Al on Si's site with added H near the interface of SiO2 on the polar faces of 4H-SiC, 5.9 Å into the 4H-SiC from interface 1, the Si face, (0001), of 4H-SiC against SiO2 by HISS (remark: one site in one model; shallow levels aren't counted) -> stable charge state across the 4H-SiC band gap 0.00 e